Compound & System & Functional & Remark & Result \\
\hline
O-doped GaAs (F-43m, 8.1×10²⁰ cm⁻³, 3.7% of As sites substituted) & periodic charge-neutral doping, pristine r2SCAN lattice constants, SOC not included & r²SCAN & not checked against measurements; its carriers are neither clearly free nor bound & calculated in-gap impurity band centroid above the valence band edge 0.74 eV; calculated E_min − E_VBM for the impurity band in the gap 0.00 eV; calculated upper limit of the impurity-induced band of gap states above the valence band maximum (VBM) 1.20 eV; proportion of in-gap impurity band states occupied by electrons 50 %; in-gap IB weight on O 9 %; weight on the first coordination shell of O of the impurity band (IB) within the bandgap 37 % \\
3C-SiC (F-43m) with Sb on 3.7% of the C sites (1.8×10²¹ cm⁻³) & periodic array of neutral dopants, at the undoped r2SCAN lattice, no spin-orbit coupling & r²SCAN & not checked against measurements; the valence band edge is ill-defined & calculated in-gap impurity band centroid above the valence band edge 0.36 eV; calculated E_min − E_VBM for the impurity band in the gap -0.05 eV; calculated upper limit of the impurity-induced band of gap states above the valence band maximum (VBM) 0.72 eV; proportion of in-gap impurity band states occupied by electrons 100 %; in-gap IB weight on Sb 33 %; weight on the first coordination shell of Sb of the impurity band (IB) within the bandgap 14 % \\